Calculated properties

Within r²SCAN+D3(BJ)-ATM, SnVS4 in #164 is found to have a density of states within about 0.2 eV of the Fermi level of 0.308 states/eV per atom, a spin polarisation near the Fermi level of 96.53 %, a largest spin moment on one atom of 1.181 μB and an orbital moment of the most magnetic element of -0.018 μB. BaMn2Sn2 in #139 was studied in HSE12, where its density of states within about 0.2 eV of the Fermi level equals 0.092 states/eV per atom and its largest spin moment on one atom equals 4.620 μB. Within HSE12s, ordered Hf0.5Ti2.5C2 in #156 is found to have a density of states within about 0.2 eV of the Fermi level of 0.225 states/eV per atom. Within PBEsol, Ir5CoNi2 in #139 is found to have a density of states within about 0.2 eV of the Fermi level of 1.616 states/eV per atom, a spin polarisation near the Fermi level of -3.87 %, a largest spin moment on one atom of 1.181 μB, a magnetocrystalline anisotropy (positive for an easy axis) of 0.031 meV/atom, a magnetocrystalline anisotropy per volume (positive for an easy axis) of 0.386 MJ/m³ and an orbital moment of the most magnetic element of 0.104 μB.